At the TASK level, a silicon vacancy near the interface of SiO2 with the two polar faces of 4H-SiC in model 4 (interface 2: SiO2 on C-face 4H-SiC(000-1), depth in SiC: 1.3 Å, nearest neighbors of site: 4 C) (remark: one site in one model; one charge is only metastable; the same calculation in HSE06 missed its lab check) shows an E(-3/-4) − E_V in terms of the 4H-SiC valence band edge of 4.07 eV.